Computed values

orthorhombic Gd₃ScO₆ (Cmc2₁) by DFT (r2SCAN) => density 7.23 g/cm³, energy above competing phases 58 meV/atom, cohesive energy 7.02 eV/atom
orthorhombic TiRh₂ (Cmmm) by DFT (r2SCAN) => bulk modulus 231 GPa
K2Cu3Ge4SiO14 (P-1) by r2SCAN+U => net moment 0.0 μB per atom
monoclinic Ti₂FeSi₂ (C2/m) by r2SCAN+rVV10, from the optical spectrum => plasma energy of the free electrons 1.98 eV
rock-salt-derived Mg₂NbN₃ (C2/m) by hybrid DFT (HSE06) => calculated least direct gap 2.17 eV
(100)-oriented monoclinic Ge₂Se₃ surface (P2₁/c) by r2SCAN+rVV10 => surface energy 0.1 J/m²
tetragonal MgHfN₂ (I4₁/amd) by Meep, on r2SCAN with the gap of HSE06 => efficiency of a flat lens's zone at 633 nm 73 %
cubic Hf₃GeO₈ (P4̄3m) by r2SCAN+rVV10 => calculated band gap 4.9 eV
orthorhombic CdAlSbTe (Pmm2), temperature: 300, grain: 20 by Boltzmann equation in r2SCAN => mean lattice thermal conductivity at 300 K by the Boltzmann equation in r2SCAN 6.21 W/(m K), lattice thermal conductivity in its worst direction at 300 K by the Boltzmann equation in r2SCAN 4.85 W/(m K), ratio of the best direction's lattice thermal conductivity to the worst's at 300 K by the Boltzmann equation in r2SCAN 1.52, mean width of the phonons, as a share of their frequency, at 300 K by the Boltzmann equation in r2SCAN 1.33 %, share of the lattice thermal conductivity that is tunnelling between modes at 300 K by the Boltzmann equation in r2SCAN 0.43 %, mean lattice thermal conductivity in r2SCAN at 300 K in grains of 20 nm 1.76 W/(m K)
DyMg2Cr3S8 (R-3m) by DFT (r2SCAN) (remark: 4f moments left out) => largest atomic moment 2.80 μB, magnetisation 0.00 T, lead of parallel spins over the best other order -3 meV per magnetic atom
(101̄0)-oriented hexagonal ScPdGe surface (P6̄2m) by DFT (r2SCAN) => surface energy 1.6 J/m²
tetragonal RuIn₃ (P4₂/mnm) by r2SCAN+rVV10 => energy of formation -0.2 eV per atom